Calculated properties

According to HSE06, hexagonal HfO [P-62m] has a cell volume per atom of 12.4 A^3/atom.